DFT results

Compound	Symmetry	Theory	Result
Ti3Co2Rh	P4/mmm, #123	r²SCAN	colour CIELAB (L*) 75; colour CIELAB (a*) 0.00; colour CIELAB (b*) -3; colour CIELAB (C*) 3
Mg3PdZn	C2/m, #12	r²SCAN	states at the Fermi level 0.27 per eV per atom
Cu3AsTe4	Pmn21, #31	r2SCAN+rVV10	calculated band gap with spin-orbit coupling 0.00 eV
Ti3MoIr2	Cmmm, #65	r²SCAN	states at the Fermi level 0.37 per eV per atom
FrAgCu2Se2	C2/m, #12	HSE	calculated least direct gap 2.65 eV; calculated band gap with spin-orbit coupling 2.57 eV; calculated least direct gap with spin-orbit coupling 2.59 eV
SrRhPdP2	I-4m2	r²SCAN	interband ε2 (3 eV) 11; interband ε2 (5 eV) 6.3
Hf3Rh2Sn3	P-62m, #189	r²SCAN	resistivity times mean free path along worst axis 23.9 ×10⁻¹⁶ Ω m²
Ca3PdAg2	P4/mmm	r²SCAN	resistivity times mean free path along worst axis 14.3 ×10⁻¹⁶ Ω m²
Mg4Te3S	Pmn21, #31	r2SCAN+rVV10	bulk modulus 43 GPa
C2H7O8P2Yb	P-1, #2	r2SCAN+rVV10	other spins edge below the valence band top 0.01 eV; other spins edge above the conduction band bottom 4.88 eV
Y3Ag3HfSe8	R-3m, #166	r2SCAN+rVV10	electrons per atom (filled shells, Ag 4d) 9.9; band centre from the valence band top (filled shells, Ag 4d) -3.09 eV; electrons per atom (filled shells, Y 4d) 1.8; electrons per atom (filled shells, Hf 5d) 2.5; electrons per atom (filled shells, Se 4p) 4.7; band centre from the valence band top (filled shells, Se 4p) -2.54 eV
Na3LiNp3Se8	R-3m, #166	r2SCAN+rVV10	formation energy -1.5 eV per atom
C10H12N2O6S2	P21/c, #14	r2SCAN+rVV10 shifted to the HSE06 gap	refractive index at long wavelengths 1.84; electronic permittivity 3.37; refractive index at 589 nm 1.90; birefringence at long wavelengths 0.299; birefringence at 589 nm 0.365; Abbe number 16
NbMo3Mn8	P3m1, #156	r²SCAN	resistivity times mean free path along worst axis 53.8 ×10⁻¹⁶ Ω m²
MgWB4	P6/mmm, #191	r²SCAN	elastic constant (C11) 630 GPa; elastic constant (C12) 85.2 GPa; elastic constant (C13) 55.9 GPa; elastic constant (C33) 398 GPa; elastic constant (C44) 139 GPa
Tl2MnNp2S6	C2/m, #12	r2SCAN+rVV10	energy above hull 56 meV/atom; cohesive energy 4.61 eV/atom; density 6.35 g/cm³; formation energy with spin-orbit coupling -1.266 eV/atom